Computed values

Crystal, Case, Method, Remark, Result
Mo-site Si in free-standing MoSi2N4 single layer, -, r2SCAN+rVV10, such values missed their lab check, charge-state transition level (1+/0) referenced to the VBM -0.11 eV
cubic gallium monoarsenide, "Cl_As, net spin 0 μB at charge +2 and 1 μB at charge +1", HISS, one charge is never the lowest (negative U); this method missed its lab check, charge-state transition level (2+/1+) referenced to the VBM 1.47 eV; charge-state transition level (2+/1+) under the CBM 0.25 eV